formula & space group & case & method & substitution energy [eV] \\
\hline
stannite Cu2CdSnSe4 & I-42m & N substituting for Se, 1 in 16 & r2SCAN & 2.4 \\
As$_4$La$_5$Sb & Immm, orthorhombic & Ge atom occupying an As lattice site (site 1 of 2), 1 in 12 & PET-OMat-S (machine-learned potential) & 1.9 \\
BiSe$_6$Sn$_5$ & C2/m, monoclinic & Pb atom occupying a Sn lattice site (site 3 of 3), 1 in 20 & PBEsol & -0.2 \\
CInTiV & P$\bar{3}$m1, trigonal & Sn atom occupying an In lattice site, 1 in 8 & r2SCAN & 0.0 \\